{"formula": "CGeSi2(11-20)", "sg": "R3m", "case": "thickness t = 5.1 Å", "xc": "DFT-LDA", "density of states within about 0.2 eV of the Fermi level [states/eV per atom]": 0.313}